DFT results

1. BaNi₅Ge₃ [No. 63]: r2SCAN G 55 GPa, Young's modulus 143 GPa
2. FeBe₃ [No. 221]: r2SCAN G 115 GPa, Young's modulus 276 GPa
3. Sc2Co12Ge7 [P-6]: r2SCAN G 61 GPa, Young's modulus 160 GPa
4. GdNi₂Hg [No. 51]: r2SCAN G 46 GPa, Young's modulus 120 GPa